Computed values

With DFT-LDA, we obtain for GeTeSe in P3m1 (remark: doubtful: the cell and its end members may not have kept one structure) an energy of mixing from GeTe2 and GeSe2 in the P-3m1 structure of 38.20 meV/atom.